First-principles data

According to PET-OMAD-S+D3(BJ) (machine-learned potential), MgCd3Zn2S6 (space group P3m1) has an energy of formation of -0.85 eV/atom. At the GGA-PBEsol level, HfCrAl6 (space group P4/mmm) shows an energy of formation of -0.26 eV/atom.